MN15-L gives LiO8 (Cm) (remark: doubtful: the cells may differ in a second way, such as a distortion that only some of them made, so their differences needn't come from the stated change) a density of states within about 0.2 eV of the Fermi energy of 0.250 states/eV per atom. PBEsol predicts that La2PtPdP2 (P-6m2) (biaxially strained by -1% in the (0001) plane) has a density of states within about 0.2 eV of the Fermi energy of 0.410 states/eV per atom, a strain energy E_s of 3.742 meV atom⁻¹ and an average in-plane normal stress (+ tensile, − compressive) of -2.586 GPa. optB86b-vdW gives Sc2VZn (P4/mmm) (remark: not the ground state; doubtful) a density of states within about 0.2 eV of the Fermi energy of 1.232 states/eV per atom and an average electron speed at the Fermi level of 2.229 10⁵ m/s. PBEsol predicts that SrRhCl6 (R-3m) has a density of states within about 0.2 eV of the Fermi energy of 0.772 states/eV per atom, a second-order elastic constant C11 of 7.25 GPa, a second-order elastic constant C12 of 4.98 GPa, a second-order elastic constant C13 of 18.93 GPa, a second-order elastic constant C33 of 70.48 GPa and a second-order elastic constant C44 of 16.49 GPa. HSE06 gives SrYAl4 (F-43m) (biaxially strained by +1% in the (110) plane) a density of states within about 0.2 eV of the Fermi energy of 0.464 states/eV per atom, a strain energy E_s of 1.967 meV atom⁻¹ and an average in-plane normal stress (+ tensile, − compressive) of 1.439 GPa. r2SCAN predicts that CaRuPb2O6 (R-3) has a density of states within about 0.2 eV of the Fermi energy of 0.203 states/eV per atom, an electron spin polarization in an energy window around E_F of 97.68 % and a maximum local spin moment of 1.341 μB. r2SCAN gives NbRu3 (Pmm2) (at the lattice parameters of MoRu3) a density of states within about 0.2 eV of the Fermi energy of 1.061 states/eV per atom, an average electron speed at the Fermi level of 3.776 10⁵ m/s, a directionally averaged bare plasma frequency of 6.418 eV and a direction-averaged resistivity scaling figure of merit (ρ_0λ) of 5.797 10⁻¹⁶ Ω m². HSE06 predicts that Ta3Zr5 (P4/mmm) (remark: doubtful: it relaxed to a cell whose proportions differ from the given one's by over 8%) has a density of states within about 0.2 eV of the Fermi energy of 1.166 states/eV per atom. r2SCAN predicts that LaAg2Al3 (P6/mmm) (at the lattice parameters of LaPd2Al3) has a density of states within about 0.2 eV of the Fermi energy of 0.250 states/eV per atom. r2SCAN gives TiGaAl (P4/nmm) (at the lattice parameters of HfGaAl) a density of states within about 0.2 eV of the Fermi energy of 0.549 states/eV per atom, a directionally averaged bare plasma frequency of 3.141 eV, a Drude plasma energy ħω_p along the c axis of 3.419 eV, a direction-averaged resistivity scaling figure of merit (ρ_0λ) of 17.11 10⁻¹⁶ Ω m², a ρ_0λ within the basal plane of 19.02 10⁻¹⁶ Ω m² and a bulk resistivity × MFP, c direction of 14.24 10⁻¹⁶ Ω m². OFR2 gives Au2HgGeTe4 (I-42m) a density of states within about 0.2 eV of the Fermi energy of 0.131 states/eV per atom. r2SCAN predicts that Ti2ZrMoN4 (P-6m2) has a density of states within about 0.2 eV of the Fermi energy of 0.736 states/eV per atom.